{"compound": "Co(0001), with a full layer of H in fcc hollows versus amorphous SiO2 with 4.1 OH per nm²", "system": "initial uptake of HfCl4 with no inhibitor, precursor at 10 Pa", "method": "transition-state theory on r2SCAN+rVV10 (no better than guessing on published processes)", "remark": "this method missed its lab check on sticking probabilities; first steps on ideal surfaces, not a film's selectivity; one patch of a glass that a learned potential made; the limits are for a further step that takes 1 s or no time; the slab has a lower form; this approach missed its lab check on selectivity; uptake on H-covered Co may be too high", "lower limit of log10 of the uptake rate on H-covered Co over that on SiO2 (150 °C)": -19.3, "lower limit of log10 of the uptake rate on H-covered Co over that on SiO2 (250 °C)": -18.9, "lower limit of log10 of the uptake rate on H-covered Co over that on SiO2 (350 °C)": -18.5, "upper limit of log10 of the uptake rate on H-covered Co over that on SiO2 (150 °C)": -8.2, "upper limit of log10 of the uptake rate on H-covered Co over that on SiO2 (250 °C)": -7.5, "upper limit of log10 of the uptake rate on H-covered Co over that on SiO2 (350 °C)": -7.0}